First-principles data

Nb-Pd-Zn compound NbPdZn2 (P4/mmm), (110) surface, 6.1 Å thick layer by r²SCAN => calculated electronic band gap 0.00 eV